* NiRu5Nb4(1 0 0) slab (C2/m, No. 12), 13.4 Å film: DFT-PBEsol surface energy γ 2.9 J/m^2
* MoW2Ta3(11-20) slab (P3m1, No. 156), 9.1 Å film: optPBE-vdW (remark: doubtful: it includes the strain energy of another functional's geometry) surface energy γ 2.8 J/m^2
* Zr2Y2N3(0 0 1) slab (C2/m, No. 12), 16.6 Å film: DFT-PBEsol surface energy γ 1.9 J/m^2
* BiSc2O(0 0 1) slab (P4/nmm, No. 129), 8.3 Å film: mBEEF (remark: doubtful: it includes the strain energy of another functional's geometry) surface energy γ 0.5 J/m^2